First-principles data

1. TaNbPd10 [C2/m, #12]: GGA-PBEsol lowest optical phonon at the zone centre (negative if imaginary) 80.47 cm⁻¹